Formula, Symmetry, Method, Remark, Result, observed
Ba2GeSe2Te2, P21/m, "HSE06 with spin-orbit coupling where it matters, over all directions", -, conduction-band effective mass 0.60 m₀, -
beryllium oxide (11-20) (P63mc) deposited on silver oxide (110) (Pn-3m), -, r2SCAN+rVV10 with HSE06 band edges, -, ΔEv (BeO relative to Ag2O) -2.70 eV; ΔEc (BeO relative to Ag2O) 5.87 eV, -
"Fm-3m Yb(110) on F-43m BP(110), fit 3", -, r2SCAN+rVV10 with HSE06 band edges, this method failed a lab check: a barrier's change between two metals on one substrate, ΦBn 1.23 eV; ΦBp 0.724 eV, -
aluminum phosphide/gallium phosphide interface (substrate: AlAs0.6875P0.3125(110)), -, HSE06+SOC, -, ΔEc (GaP relative to AlP) 0.413 eV; ΔEv (AlP relative to GaP) -0.583 eV; calculated energy gap of AlP 2.10 eV; calculated energy gap of GaP 1.93 eV, the interface of AlP with GaP (zincblende): valence band offset = 0.55 eV (GaP's edge is the higher)